DFT results

Zn$_{3}$ScAlO$_{6}$ [#160]
functional: r²SCAN
ω$_{max}$: 736 cm^-1
frequency of the uppermost LO branch as q → 0: 736 cm^-1
average phonon frequency: 370 cm^-1
T$_{D}$ derived from the average phonon frequency: 710 K
largest phonon DOS gap: 0 cm^-1
zero-point vibrational energy: 68.8 meV per atom